DFT results

At the B2GP-PLYP-D3(BJ)//ωB97X-D3(BJ) level, the gas-phase dissociative electron attachment e⁻ + GaMe2(iBu) → GaMe2 + iBu⁻ (remark: not checked against measurements) shows a thermodynamic threshold energy at 0 K of 3.10 eV.
According to DD-PBE0 on HSE06 geometries, Cu_Si in sinoite (disilicon dinitride oxide) (charge -1, spin 1, about C1 symmetry, nucleus: Si with 1 O at 1.59 Å and 3 N at 1.74 Å, 3.06 Å from the atom with the most spin) (remark: the isotropic part lacks core polarization) has a ²⁹Si isotropic hf coupling (Axx + Ayy + Azz)/3 of -5.76 MHz and a b(²⁹Si) (A∥ = a + 2b) of -1.18 MHz.
According to HISS, fluorine substituting for oxygen in amorphous indium gallium oxide with In:Ga = 3:1 (at an O site with original In–O bond lengths of 2.14, 2.19 and 2.28 Å, EF at the CBM, referenced to ½F₂ and ½O₂) (remark: a learned potential made the glass; not checked against measurements; one site in one model) has an energy of formation for charge state +1 of -1.32 eV and an energy of formation for charge state -1 of 1.77 eV.
At the RPBE//r²SCAN+rVV10 level, the reaction Ge-H* + Hf(NMe2)4 → Ge-NMe2* + HfH(NMe2)3 (ligand's swap with surface hydrogen) on H-terminated Ge(100)-(2×1) with one H per dimer atom (in-plane supercell area 1.28 nm²) (remark: not checked against measurements; a lower path may exist) shows an activation barrier from the adsorbed state of 1.89 eV, a ΔETS with reactants at infinite separation as reference of 2.41 eV, a reverse reaction barrier relative to the adsorbed product state of 0.18 eV and an energetic span of the reaction path, desorption included (largest rise from any state to a later one) of 2.41 eV.
According to r²SCAN-D4//rev-vdW-DF2, solid CH8BN (SMILES [BH3-][NH2+]C) (orthorhombic molecular crystal, Pnma (No. 62), Z = 4) (remark: the same calculation in rev-vdW-DF2 missed its lab check on differences between like compounds) has a static sublimation energy without vibrational contributions of 88.2 kJ mol⁻¹, a solid-to-gas enthalpy change at 298 K of 82.7 kJ mol⁻¹ and a D4 dispersion correction to the static sublimation energy of 18.7 kJ mol⁻¹.
At the r2SCAN meta-GGA level, oxygen-vacancy–nitrogen complex near the interface of an amorphous SiO₂ film on amorphous InGaZnO₄ (0.8 Å into the a-InGaZnO₄ from interface 1) (remark: one site in one model; a metastable level in HSE06; the glass itself may hold the carrier; the same calculation in HSE06 missed its lab check) shows an E(+1/0) − EV, with EV of amorphous InGaZnO₄ of 0.69 eV.
At the r²SCAN+rVV10 level, epitaxial Ni strained to the in-plane lattice of Au(111) (remark: this method missed its lab check on wetting; the program warned about an electronic state) shows a formation energy per atom of monolayer 1 relative to the unstrained bulk metal (negative = wetting) of 1.01 eV, a formation energy per atom of monolayer 2 relative to the unstrained bulk metal of 0.32 eV, a Δγ for the first monolayer, bulk-metal reference of 2.22 J/m^2, a per-atom atomization energy of the first adsorbed monolayer, to free atoms and the bare substrate of 3.84 eV and an energy per film atom to move the first monolayer from on top of the substrate to just below its top layer of -0.64 eV.
According to r²SCAN + T-matrix and Boltzmann transport, Sb_In in wurtzite indium(III) nitride (direction-averaged, q = +2, n_def = 1e20 cm⁻³, carrier-phonon scattering not included) (remark: this method missed its lab check on dopants that give free carriers; the defect's scattering is probably a little low) has a drop in κ_lat at T = 300 K of 33 % and a Δ(1/κ) at 300 K of 4.1 m K/kW.